DFT results

According to PBEsol, the band of the O-H stretch of OH bonded to Si (one mode per cell) at the reacting site before the step Si-O-H* + HfCl4 → Si-O-HfCl3* + HCl (earlier: SiCl4 binds at O-H and loses Cl as HCl, then H2O replaces the grafted group's Cl with OH, releasing HCl (three times)) on α-cristobalite SiO$_{2}$(101) slab bearing 4.9 single silanols (≡Si-OH) per square nanometer of surface (simulation cell of 1.6 nm²) has a mean bond length ⟨r⟩ of the stretching bonds of 0.969 Å.

According to PBEsol, the band of the antisymmetric N-C stretch of CH3 bonded to N (one mode per cell) at the reacting site after the step N-Hf(NH2)(NMe2)2* + NH3 → N-Hf(NH2)2(NMe2)* + HNMe2 (earlier: Hf(NMe2)4 binds at N-H and loses NMe2 as HNMe2, then NH3 replaces the grafted group's NMe2 with NH2, releasing HNMe2) on (0001) surface of β-Si$_{3}$N$_{4}$ bearing 6.0 NH$_{2}$ and 6.0 NH per square nanometer (simulation cell of 1.5 nm²) (remark: another conformer than in r2SCAN+rVV10; the product may have lower forms) has a mean bond length ⟨r⟩ of the stretching bonds of 1.442 Å.